{"compound": "hexagonal Nb6FeBi2", "space_group": "P-62m", "method": "r2SCAN-L", "E_form [eV/atom]": 0.15}
{"compound": "HfSbO4", "space_group": "C2/m", "method": "r2SCAN+D3(BJ)", "E_form [eV/atom]": -2.34}
{"compound": "BaSrTi2O6", "space_group": "Imm2", "method": "MACE-MPA-0 (machine-learned potential)", "E_form [eV/atom]": -3.26}
{"compound": "monoclinic Ni2AgAuSe8", "space_group": "C2/m", "method": "optPBE-vdW", "remark": "doubtful: it includes the strain energy of another functional's geometry", "E_form [eV/atom]": -0.12}
{"compound": "hexagonal Ca3Ag3SbP2", "space_group": "P-6", "method": "MS2", "E_form [eV/atom]": -0.71}
{"compound": "monoclinic MgRh6Pt", "space_group": "C2/m", "method": "DFT (LDA)", "remark": "doubtful: it includes the strain energy of another functional's geometry", "E_form [eV/atom]": -0.11}
{"compound": "trigonal NaGaSSe", "space_group": "P3m1", "method": "r2SCAN+D3(BJ)", "E_form [eV/atom]": -0.20}
{"compound": "trigonal Ge3Si4C5", "space_group": "P3m1", "method": "DFT-PBEsol", "E_form [eV/atom]": 0.59}